First-principles data

Crystal; Space group; Method; Current spin polarization along the optimal direction [%]; max. AM spin splitting [eV]; Average AM spin splitting [eV]
triclinic copper tungstate; P-1; r2SCAN; 0.0; 0.00; 0.000